DFT (LDA) gives NiAl$_2$ (P-3m1, no. 164) (biaxially strained by +1% in the (0001) plane) a density of states within about 0.2 eV of the Fermi energy of 0.425 states/eV per atom.
DFT-PBEsol predicts that TaWO4 (Cmmm) (at 5 GPa) has a density of states within about 0.2 eV of the Fermi energy of 0.464 states/eV per atom.
DFT (LDA) gives InTe (Pm-3m, no. 221) (remark: doubtful) a density of states within about 0.2 eV of the Fermi energy of 0.558 states/eV per atom and a total energy with respect to the I4/mcm structure of 160.0 meV/atom.
optB88-vdW predicts that MoRu (P-3m1, no. 164) has a density of states within about 0.2 eV of the Fermi energy of 1.048 states/eV per atom.
DFT (LDA) predicts that monoclinic WP$_2$ ([001] axis strained uniaxially by -1.2%) has a density of states within about 0.2 eV of the Fermi energy of 0.276 states/eV per atom, an E(ε) − E(0) of 2.198 meV/atom and a uniaxial normal stress (compression negative) of -3.748 GPa.
PW91 predicts that NbWCN (Pmm2, no. 25) (strained +2.25% in shear between [010] and [001]) has a density of states within about 0.2 eV of the Fermi energy of 0.117 states/eV per atom.
PW91 gives CeMo2CSi2 (P4/mmm) (remark: doubtful) a density of states within about 0.2 eV of the Fermi energy of 0.783 states/eV per atom.
DFT-PBEsol gives Au$_4$PbSiSb$_4$ (Amm2, no. 38) (remark: doubtful) a density of states within about 0.2 eV of the Fermi energy of 0.498 states/eV per atom.
DFT-PBEsol predicts that RuCo2Cu (C2/m) (remark: not the ground state) has a density of states within about 0.2 eV of the Fermi energy of 1.478 states/eV per atom, an average band velocity magnitude at E$_F$ of 2.116 10⁵ m/s, a spin polarisation of the electronic states near the Fermi level of -11.48 % and a maximum atom-resolved spin moment of 1.153 μB.
LAK gives TaWSe$_4$ (P-6m2, no. 187) ([11-20] axis strained uniaxially by +2%) a density of states within about 0.2 eV of the Fermi energy of 0.395 states/eV per atom.
DFT-PBE predicts that PdPtGeSi (Pmn2$_1$, no. 31) (with the lattice vectors of PdNiGeSi) has a density of states within about 0.2 eV of the Fermi energy of 0.238 states/eV per atom.
DFT-PBE gives AuNiSeTe (R3m, no. 160) (under an applied pressure of 12 GPa) (remark: doubtful: the average over energy may be far from the value at the Fermi level itself, and can even change the other way) a density of states within about 0.2 eV of the Fermi energy of 0.534 states/eV per atom.
DFT (LDA) predicts that GeSe (F-43m, no. 216) has a density of states within about 0.2 eV of the Fermi energy of 0.284 states/eV per atom, an average band velocity magnitude at E$_F$ of 4.668 10⁵ m/s and an energy relative to the rock-salt phase of 367.0 meV/atom.
DFT-PBEsol predicts that MoSb$_2$ (Pnnm, no. 58) (with the lattice vectors of CrSb$_2$) has a density of states within about 0.2 eV of the Fermi energy of 0.791 states/eV per atom.
PBE+D3(BJ) predicts that SnReS$_4$ (P-6m2, no. 187) has a density of states within about 0.2 eV of the Fermi energy of 0.379 states/eV per atom.
r2SCAN+rVV10 predicts that MnP-type PdGe (Pnma, no. 62) has a density of states within about 0.2 eV of the Fermi energy of 0.249 states/eV per atom.